Simulation summary

formula  case  functional  remark  result
the reaction SiH2CH3* → SiHCH3* + H* on Cu(111)  -  r²SCAN+rVV10//rev-vdW-DF2  not checked against measurements  ΔE_rxn (species adsorbed separately) -0.01 eV
bare Ru(0001) slab  reaction HCOOH → O2CH* + H* (by O-H scission), in-plane cell area 1.01 nm²  rev-vdW-DF2//r²SCAN+rVV10  not checked against measurements  reaction energy to the adsorbed products, relative to the separated reactants -1.81 eV
methylated amorphous SiO2 (a model of SiOCH), with 2.8 Si-CH3 and 1.4 OH per nm²  reaction O-H* + Ru(acac)2(CO)2 → O-Ru(acac)(CO)2* + Hacac (Ru(acac)2(CO)2 = bis(acetylacetonato)dicarbonylruthenium) at a full inhibitor layer of bis(dimethylamino)dimethylsilane (bound by SiMe2(NMe2)2 + H* → SiC4H12N* + C2H7N; 0.7 per nm²), 1.45 nm² cell  r²SCAN+rVV10  not checked against measurements; one patch of a glass that a learned potential made; the slab may have a lower form  reaction energy to the adsorbed products, relative to the separated reactants 0.29 eV; reaction energy including product desorption, relative to the separated reactants 1.53 eV
Si(111) with one H on each top Si atom  etch step (*Si)GeH(OH)2 → *SiH + Ge(OH)2(g) (Ge(OH)2 leaving), 1.15 nm² slab cell  rev-vdW-DF2//r²SCAN+rVV10  not checked against measurements  ΔE to the adsorbed final state, prior to desorption 0.28 eV
the reaction Co(Me-amd)2* → Co(Me-amd)* + Me-amd* on Co/Si-terminated CoSi(100)  Me-amd: N,N'-dimethylacetamidinate  RPBE//rev-vdW-DF2  this method puts whole depositions too far uphill  ΔE_rxn (species adsorbed separately) -0.32 eV
Si0.5Ge0.5(100)-(2×1), with one Cl on each dimer atom  reaction AsH3 → AsH2* + H*, 1.22 nm² cell  r²SCAN+rVV10  not checked against measurements; one random arrangement of the alloy  reaction energy to the adsorbed products, relative to the separated reactants 0.23 eV
reaction SiHF2(a) → SiF2(a) + H(a) on PtSi(011), Si termination, b < a < c axis convention  -  rev-vdW-DF2  not checked against measurements  ΔE_rxn (species adsorbed separately) -0.35 eV
NH3* → NH2* + H* on Mo(110) already carrying 1.1 × 10¹⁴ C6H6/cm²  slab cell with a surface area of 1.75 nm²  RPBE//rev-vdW-DF2  not checked against measurements  ΔE_rxn (species adsorbed separately) -0.69 eV
clean TiN(100) surface  reaction IMe → C5H7N2* + H* (by C-H scission, on the surface's metal atoms; IMe = 1,3-dimethylimidazol-2-ylidene), in-plane cell area 1.16 nm²  optB88-vdW//r²SCAN+rVV10  not checked against measurements  reaction energy to the adsorbed products, relative to the separated reactants -1.26 eV
dissociation of Al(N(CH3)2)2(Cp)* into Al(N(CH3)2)(Cp)* and N(CH3)2* on Al/Ir-terminated IrAl(110)  -  rev-vdW-DF2  this method puts whole depositions too far uphill  ΔE_rxn (species adsorbed separately) 0.05 eV
AlClF2* dissociation to AlF2* + Cl* on the CoAl(110) surface exposing both Al and Co  -  RPBE//rev-vdW-DF2  this method puts whole depositions too far uphill  ΔE_rxn (species adsorbed separately) -0.16 eV
conversion of adsorbed Al(CH3)3 and adsorbed TaI5 into adsorbed Al(CH3)3I and adsorbed TaI4 on Al-terminated Al3Ta(110)  -  optB88-vdW//rev-vdW-DF2  this method puts whole depositions too far uphill  ΔE_rxn (species adsorbed separately) -0.95 eV
reaction IrCp(CO)2* → Ir(CO)2* + (Cp)* on Ir(211)  -  rev-vdW-DF2  this method puts whole depositions too far uphill; a pose with a barely broken bond is lower  ΔE_rxn (species adsorbed separately) -0.81 eV
the reaction SiClF2* → SiF2* + Cl* on Si-terminated IrSi(011) (axes b < a < c)  -  r²SCAN+rVV10//rev-vdW-DF2  not checked against measurements  ΔE_rxn (species adsorbed separately) -0.60 eV
Al(CH3)Cl* dissociation into AlCl* and CH3* on Rh(111)  -  optB88-vdW//rev-vdW-DF2  this method puts whole depositions too far uphill  ΔE_rxn (species adsorbed separately) -0.02 eV
amorphous Si3N4 surface terminated with 4.3 NH2 and 4.3 NH per nm²  etch step (*N)SiF3 + HF(g) + H2O(g) → *NH + H2O(g) + SiF4(g) (HF breaking the last Si-N back bond, with H2O as the proton's relay; once the site has reacted with 2 HF; the site also has a dative bond to *NH2), reacting Si initially bonded to three F (1.61, 1.61, 1.63 Å) and two N (1.72, 2.15 Å), breaking the 1.72 Å bond, cell area 1.16 nm²  HSE06-D3(BJ)//r²SCAN+rVV10 with a CCSD(T) cluster correction  not checked against measurements; its edge-sharing tetrahedra may be unusually reactive; one patch of a glass that a learned potential made; one site of one small amorphous model; the surface is metastable, as it has a lower form  energy of reaction for infinitely separated reactants and products -0.50 eV; energy of reaction from infinitely separated reactants to surface-bound products prior to desorption -1.73 eV; E_des (both gaseous products together) 1.22 eV
the reaction AlH2* → AlH* + H* on Al/Ni-terminated NiAl(110)  -  rev-vdW-DF2  this method puts whole depositions too far uphill  ΔE_rxn (species adsorbed separately) -0.11 eV
bare W(110) slab  reaction AlMe2(OiPr) → AlC4H10O* + CH3* (AlMe2(OiPr) = isopropoxodimethylaluminium) at a full inhibitor layer of (dimethylamino)trimethylsilane (bound by SiMe3(NMe2) → SiC5H14N* + ½ H2; 2.0 per nm²), less one molecule per cell,, in-plane cell area 1.48 nm²  optB88-vdW//r²SCAN+rVV10  not checked against measurements  reaction energy to the adsorbed products, relative to the separated reactants -2.63 eV
InGaZnO4 with an amorphous structure  reaction Zn-O + H2O → Zn-OH + H-O of one molecule with one Zn-O bond, at one 2.06 Å bond picked as typical, with the attacked Zn bonded to 5 O, and the leaving O to 1 Ga, 1 Zn and 2 In at angles of 95°, 104° and 125° to the bond  rev-vdW-DF2 on r²SCAN+rVV10 geometries  the same calculation in r2SCAN+rVV10 missed its lab check on reaction energies; a learned potential made the glass; other bonds change too; the search is unsure in glasses with a metal; the molecule falls apart with no barrier; includes a lasting rearrangement of the glass  reaction energy relative to the gas-phase molecule and the pristine glass (negative = exothermic) 1.12 eV
otherwise H-covered 4H-SiC(0001)  reaction H(g) + CH3* → CH2* + H2(g) (abstraction by a radical) at a surface Si atom, a neighbouring Si bears H, 0.98 nm² cell  rev-vdW-DF2//r²SCAN+rVV10  not checked against measurements  E_rxn (separated products vs. separated reactants) -0.23 eV
Si27C18O45H54 supercell representing low-k OSG (SiCOH) with 2 terminal methyls per 3 Si  reaction Si-O + H2S → Si-SH + H-O of one molecule with one Si-O bond, attack on Si bonded to 3 O and 1 C, cleaving one typical 1.63 Å bond to O that bridges 2 Si at 148°  r²SCAN+rVV10  this method missed its lab check on reaction energies; the glass is a bond-switching model  reaction energy relative to the gas-phase molecule and the pristine glass (negative = exothermic) 0.71 eV
reaction cyclo[CH(SiH3)CHCHCHCH]* → (Cp)* + SiH3* on Ni/Si-terminated NiSi(111)  -  r²SCAN+rVV10//rev-vdW-DF2  not checked against measurements  ΔE_rxn (species adsorbed separately) -0.89 eV
elementary step Al(CH3CH(CH2)CH3)(Cp)* → Al(Cp)* + CH3CH(CH2)CH3* on the Al/Sc termination of Al3Sc(111)  -  optB88-vdW//rev-vdW-DF2  this method puts whole depositions too far uphill  ΔE_rxn (species adsorbed separately) 0.05 eV
phosphosilicate glass with one P to eight Si (modelled as Si32P4O74)  reaction P-O + H2O → P-OH + H-O of one molecule with one P-O bond, at one 1.57 Å bond picked as typical, with the attacked P bonded to 4 O, and the leaving O to 1 P and 1 Si at an angle of 132° to the bond  PBE0-D3(BJ) on r²SCAN+rVV10 geometries  the same calculation in r2SCAN+rVV10 missed its lab check on reaction energies; the glass is a bond-switching model  reaction energy relative to the gas-phase molecule and the pristine glass (negative = exothermic) 0.06 eV
amorphous HfO2 with 6.7 OH per nm²  reaction [I]* + HfCp(NMe2)3 → NMe2* + [I]Hf(C5H5)(NMe2)2 (HfCp(NMe2)3 = (cyclopentadienyl)tris(dimethylamido)hafnium) at a full inhibitor layer of iodoethane (bound by EtI → C2H5* + I*; 1.7 per nm²), 1.19 nm² cell  optB88-vdW//r²SCAN+rVV10  not checked against measurements; one patch of a glass that a learned potential made; other bonds change too  reaction energy including product desorption, relative to the separated reactants -0.89 eV
TiO2 with an amorphous structure  reaction Ti-O + HF → Ti-F + H-O of one molecule with one Ti-O bond, one site chosen for a low-lying TS, d(Ti–O) = 1.78 Å, ∠Ti–O–Ti = 131°, 5 O on the attacked Ti, 2 Ti on the leaving O  r²SCAN+rVV10  this method missed its lab check on reaction energies; a learned potential made the glass; other bonds change too; the search is unsure in glasses with a metal; the attacked bond doesn't fully break; the energy may include a settling of the glass  reaction energy relative to the gas-phase molecule and the pristine glass (negative = exothermic) -0.84 eV
the reaction CHCHCHCHCHCH* → CHCHCHCHCHC* + H* on Al-terminated γ-TiAl(110)  -  rev-vdW-DF2  not checked against measurements  ΔE_rxn (species adsorbed separately) -0.60 eV
splitting of adsorbed NH2NH into adsorbed NH2N and one hydrogen adatom on the nitrogen-terminated (10-11) plane of epsilon-phase TaN  -  r²SCAN+rVV10//rev-vdW-DF2  not checked against measurements  ΔE_rxn (species adsorbed separately) -0.84 eV
scission of surface-bound Al(C2H5)3I into surface-bound Al(C2H5)2I and C2H5 on the Al termination of θ-CuAl2(001)  -  rev-vdW-DF2  this method puts whole depositions too far uphill  ΔE_rxn (species adsorbed separately) -0.49 eV
amorphous Si2N2O with 1.7 NH2, 3.4 OH and 3.4 NH per nm²  reaction O-H* + HfCl4 → O-HfCl3* + HCl at a full inhibitor layer of (dimethylamino)trimethylsilane (bound by SiMe3(NMe2) + H* → SiC3H9* + C2H7N; 2.5 per nm²), less one molecule per cell,, 1.18 nm² cell  rev-vdW-DF2//r²SCAN+rVV10  not checked against measurements; its edge-sharing tetrahedra may be unusually reactive; one patch of a glass that a learned potential made; the slab has a lower form  reaction energy to the adsorbed products, relative to the separated reactants -0.31 eV; reaction energy including product desorption, relative to the separated reactants -0.19 eV
H-terminated Ge(001)-(2×1) under +1.5% biaxial strain  reaction H* + H* → H2(g) (recombinative desorption) at the two atoms of one dimer (Ge-H and Ge-H), in-plane supercell area 2.64 nm²  HSE06-D3(BJ)//r²SCAN+rVV10  not checked against measurements  reaction energy ΔE_r to the isolated products 1.40 eV; energy change of reaction up to the adsorbed products 1.32 eV; product desorption energy 0.08 eV
elementary step CH3CHCH* + * → CH3CCH* + H* on NbSi2(10-12) with Si termination  -  rev-vdW-DF2  not checked against measurements  ΔE_rxn (species adsorbed separately) -0.11 eV